Calculations on tetragonal Mn$_2$IrRh$_2$PtAl$_2$ [P$\bar{4}$m2, no. 115] with HSE06 hybrid DFT yield an electronic density of states near the Fermi level (within about 0.2 eV) of 0.129 states/eV per atom, a DOS spin polarization near E$_F$ of 14.70 % and a max. atomic spin moment m$_s$ of 4.190 μB.

With DFT-LDA, we obtain for monoclinic Ge$_2$SnTe$_4$ [C2/m, no. 12] (biaxially strained by -1.6% in the (001) plane) an electronic density of states near the Fermi level (within about 0.2 eV) of 0.411 states/eV per atom.

Calculations on monoclinic Ag$_2$HgPbS$_2$Te$_2$ [C2, no. 5] (uniaxially strained by +2% along [010]) with DFT (PBEsol) yield an electronic density of states near the Fermi level (within about 0.2 eV) of 0.254 states/eV per atom, an E(ε) − E(0) of 0.640 meV atom⁻¹ and a longitudinal stress in uniaxial tension (+) or compression (−) of 0.368 GPa.

Calculations on cubic Ba$_2$CoOsO$_6$ [Fm$\bar{3}$m, no. 225] with TM yield an electronic density of states near the Fermi level (within about 0.2 eV) of 0.784 states/eV per atom, a DOS spin polarization near E$_F$ of 28.99 % and a max. atomic spin moment m$_s$ of 2.607 μB.

With DFT-LDA, we obtain for rhombohedral Mn$_5$CoNi [R3m, no. 160] (biaxially strained by -2% in the (0001) plane) an electronic density of states near the Fermi level (within about 0.2 eV) of 1.401 states/eV per atom.

Calculations on cubic CaAs [Fm$\bar{3}$m, no. 225] with DFT (PBEsol) yield an electronic density of states near the Fermi level (within about 0.2 eV) of 1.470 states/eV per atom, an average v$_F$ of 3.104 10⁵ m/s and a total energy with respect to the P$\bar{6}$2m structure of 338.1 meV atom⁻¹.

With SOGGA, we obtain for orthorhombic Sc$_2$Ni$_2$Zn [Immm, no. 71] an electronic density of states near the Fermi level (within about 0.2 eV) of 0.633 states/eV per atom.

Calculations on B2 scandium arsenide with rSCAN yield an electronic density of states near the Fermi level (within about 0.2 eV) of 0.619 states/eV per atom.

With r2SCAN meta-GGA, we obtain for MnFe2Pt2Ni5 [P4/mmm] (+1% uniaxial strain along [100]) an electronic density of states near the Fermi level (within about 0.2 eV) of 0.933 states/eV per atom, a DOS spin polarization near E$_F$ of -57.94 % and a max. atomic spin moment m$_s$ of 3.643 μB.

Calculations on cubic BaSrNiSbO$_6$ [F$\bar{4}$3m, no. 216] (biaxially strained by -1% in the (001) plane) with BLYP yield an electronic density of states near the Fermi level (within about 0.2 eV) of 0.174 states/eV per atom.

Calculations on trigonal ScAlSi$_2$ [P$\bar{3}$m1, no. 164] with HISS (remark: doubtful: the k-mesh, or the interpolation on it, may be too coarse) yield an electronic density of states near the Fermi level (within about 0.2 eV) of 0.176 states/eV per atom.

With MS-PBEl, we obtain for hexagonal Mg$_2$AgAl [P6$_3$/mmc, no. 194] (fixed Mg$_2$CuAl cell) an electronic density of states near the Fermi level (within about 0.2 eV) of 0.285 states/eV per atom.

Calculations on TiIr3Ga2 [P4/mmm] (at 5 GPa) with HSE06 hybrid DFT yield an electronic density of states near the Fermi level (within about 0.2 eV) of 0.192 states/eV per atom, a Hill shear modulus of 115.4 GPa, a VRH-averaged elastic modulus E of 304.2 GPa, an elastic stiffness coefficient c$_{13}$ of 209.9 GPa, an elastic stiffness coefficient c$_{33}$ of 405.0 GPa and an elastic stiffness coefficient c$_{44}$ of 107.3 GPa.

Calculations on tetragonal ScAuSn$_5$ [P4/mmm, no. 123] with r2SCAN meta-GGA (remark: doubtful) yield an electronic density of states near the Fermi level (within about 0.2 eV) of 0.478 states/eV per atom.

With r2SCAN meta-GGA, we obtain for monoclinic SrHg$_2$InBi [C2/m, no. 12] (biaxially strained by -1% in the (010) plane) (remark: doubtful) an electronic density of states near the Fermi level (within about 0.2 eV) of 0.183 states/eV per atom.

With r2SCAN+rVV10, we obtain for PtIrGeSi [Pm] (+0.75% biaxial strain in the (010) plane) an electronic density of states near the Fermi level (within about 0.2 eV) of 0.152 states/eV per atom.